DFT results

At the rev-vdW-DF2 level, SiC(CH3)(NCH3)2 adsorbed on the Co(0001) surface (remark: some starts fell apart, so it may be short-lived) shows a shortest bond from adsorbate N to surface Co of 1.97 Å, a shortest bond from adsorbate Si to surface Co of 2.20 Å, a longest C-N bond length within the adsorbate of 1.47 Å, a C-C bond length within the adsorbate of 1.51 Å and a C-Si bond length within the adsorbate of 2.10 Å.